Computed values

Compound  Space group  System  Theory  Result
monoclinic Ag₂Li₃Lu  C2/m  -  SOGGA  density of states within about 0.4 eV of the Fermi level 0.524 states/eV per atom
tetragonal Ag₄TeO₅(001) surface  I4/m  5.9 Å thick layer  HISS  theoretical band gap 1.71 eV